{"formula": "Mn3B2", "sg": "P4/mbm", "xc": "HISS", "calculated energy gap [eV]": 0.00}
{"formula": "In3Rh2La3(10-10)", "sg": "P-62m", "case": "13.2 Å thick", "xc": "r2SCAN", "calculated energy gap [eV]": 0.00}
{"formula": "AlNi8(001)", "sg": "I4/mmm", "case": "7.0 Å thick", "xc": "optPBE-vdW", "calculated energy gap [eV]": 0.00}
{"formula": "Pt2Sc3", "case": "slab cut parallel to the (10-10) plane, ca. 12 Å thick", "xc": "HSE12s", "calculated energy gap [eV]": 0.00}
{"formula": "Zr4Pb3SrSe12", "sg": "Pm", "xc": "TASK", "calculated energy gap [eV]": 1.49}
{"formula": "InGa3Se3S", "sg": "Pm", "case": "sheet, 2 layers", "xc": "r2SCAN+D3(BJ)", "calculated energy gap [eV]": 1.91}
{"formula": "Zr2PdSe6", "sg": "C2/m", "case": "(001) surface, 10.1 Å film", "xc": "r2SCAN", "calculated energy gap [eV]": 0.00}
{"formula": "ordered In0.25Al0.75P0.75As0.25", "sg": "Pm", "xc": "HSE06", "calculated energy gap [eV]": 2.41}